Calculated properties

HfSn2SiO8 (I-4m2), neutral Hf vacancy, 48-atom cell / vdW-DF-cx / net spin moment of the cell 4 μB / largest spin moment on one atom 0.417 μB
In2AlAs3 (C2221), (110) surface, 5.6 Å film / WC (remark: doubtful: it includes the strain energy of another functional's geometry) / surface energy 0.72 J/m²
calcium platinum palladium germanide (Ca2Pt3PdGe4) (P-4m2), neutral calcium vacancy (VCa), 30-atom supercell / r2SCAN meta-GGA / mean outward shift of the defect site's first shell of neighbours -0.015 Å / largest shift of a host atom 0.053 Å
intermetallic BaPtGa3 (I4mm) / DFT (PBEsol) / volume 21.3 Å³ per atom
zirconium tin platinum sulfide (ZrSnPtS6) (Cm), nanosheet, 1L / rVV10 / formation energy -0.77 eV per atom
intermetallic MgLaZn2In (I-4m2), lead on the indium site (PbIn), on 1 of 5 sublattice sites / DFT (PBEsol) / density of states within about 0.4 eV of the Fermi level 0.516 states/eV per atom
zirconium germanide (Zr2Ge) (I4/mcm) / PET-MAD-S 1.6 (machine-learned potential) / elastic constant C44 77.96 GPa / Poisson's ratio (Hill average) 0.255 / longitudinal speed of sound in a polycrystal 5.364 km/s / transverse speed of sound in a polycrystal 3.076 km/s / elastic Debye temperature 373.6 K
intermetallic Rh3Zn (I4/mmm), neutral zinc on the rhodium site (ZnRh) (site 1 of 2), supercell size: 32 atoms, chemical potential limit: Zn-rich / HSE06 hybrid DFT (remark: doubtful: it includes the strain energy of another functional's geometry) / formation energy -0.20 eV
yttrium copper germanide (YCu6Ge2) (P4/mmm), neutral copper vacancy (VCu) (14-fold site), 36-atom supercell / DFT-LDA / density of states within about 0.4 eV of the Fermi level 0.335 states/eV per atom
intermetallic Mg3RuRh2Sn3 (P-62m) / DFT (PBEsol) / volume 17.7 Å³ per atom
InCu5Ga2 (I4/mmm) / r2SCAN meta-GGA / volume 13.5 Å³ per atom
CaHf4Zn5 (P4/mmm), (110) surface, 4.7 Å film / DFT-LDA (remark: doubtful: it includes the strain energy of another functional's geometry) / surface energy 1.98 J/m²